DFT results

With r2SCAN meta-GGA, we obtain for the (111)[1-10] symmetric tilt grain boundary in β-Sn (remark: r2SCAN puts another bulk phase lower) a shortest Sn-Sn distance of 2.95 Å.